DFT (PBEsol) predicts that O substituting for F (site 1 of 4) in CaPbF4 (P21/m) (12.5% O) has a M_tot per cell of 0.989 μB and a maximum local spin moment of 0.424 μB.
DFT-LDA predicts that the (110) surface of Li2AgSn (Fm-3m) (8.9 Å film) (remark: doubtful) has a D(E) averaged from about 0.2 eV below to about 0.2 eV above E_F of 0.352 states/eV per atom.
r2SCAN meta-GGA predicts that Zr5ScVTe2 (Amm2) has a theoretical density of 6.847 g/cc, a mean nearest-neighbour (NN) spacing of 2.844 angstrom, an a of 3.748 angstrom, a lattice parameter b of 13.51 angstrom, a lattice constant c of 7.733 angstrom and an average nearest-neighbor distance around Zr (CN = 2) of 2.863 angstrom.
DFT (PBEsol) predicts that the (100) surface of TiW (Cmmm) (11.0 Å film) has an E_surf of 2.89 J m-2.
r2SCAN meta-GGA predicts that the (010) surface of ZrTiO4 (P21/m) (5.8 Å film) has a mean nearest-neighbour (NN) spacing of 1.860 angstrom, a geometric slab thickness excluding atomic radii of 5.132 angstrom and a separation of the closest pair of atoms of 1.801 angstrom.
HSE06@PBE predicts that the (010) surface of Sn2STe (Cm) (8.5 Å film) has a calculated direct band gap of 1.165 eV.
DFT (PBEsol) gives an InAlPSb(11-20) slab (R3m) (8.4 Å thick film) an ionization energy of 4.86 eV.
DFT (PBE) predicts that the (10-10) surface of HgSe (P3221) (12.4 Å film) has a mean nearest-neighbour (NN) spacing of 2.501 angstrom, a geometric slab thickness excluding atomic radii of 13.75 angstrom and a separation of the closest pair of atoms of 2.486 angstrom.
PET-OMat-S (machine-learned potential) gives the Cd_Pd defect (site 1 of 3) in Pd5Ni (P-3m1) (site fraction 1/20) a ΔE_sub of -0.93 eV.
r2SCAN meta-GGA gives As substituting for Se in SnSe2 (I-42d) (1 in 20) a calculated maximum bandgap in the neighbourhood of the Fermi energy of 0.965 eV and a calculated gap between the highest occupied and lowest unoccupied levels of 0.965 eV. As measured, undoped SnSe2 (P-3m1) has a band gap of 1.0 eV.
MACE-MPA-0 (machine-learned potential) gives kieserite-type MgH2SeO5 a heat of formation of -1.49 eV per atom. When MgH2SeO5 (phase not stated) is measured, the formation enthalpy is -1298.2 kJ/mol (powder, 298.15 K, solution calorimetry).
HSE06@PBE predicts that a two-dimensional crystal of ordered In0.25Ga0.75Se (Cm) (number of layers: 1) (remark: doubtful) has an electron affinity χ of 3.73 eV.